Simulation summary

With r2SCAN, we obtain for SrMgS2O8 in R-3 (-1.5% biaxial strain parallel to (0001)) an E(ε) − E(0) of 2.352 meV atom⁻¹ and a mean biaxial stress (tension positive) of -2.180 GPa.